Simulation summary

When a surface Si atom (bonded to 3 Co and 2 Si, and to N of the adsorbate; 0.1 Å above the adsorbate-free surface's top heavy atom; one of 2 alike) beside intact adsorbed Zr(NEtMe)4 on clean CoSi₂(111) surface with Si–Co–Si trilayer termination (θ = 0.91 nm⁻²) is calculated with r2SCAN+rVV10, the shortest Si–Co bond is 2.27 Å, the d_max(Si–Co) is 2.28 Å, the shortest Si–Si bond is 2.59 Å, the longest Si–Si bond is 2.61 Å and the distance from surface Si to the bonded N atom of the adsorbate is 1.87 Å.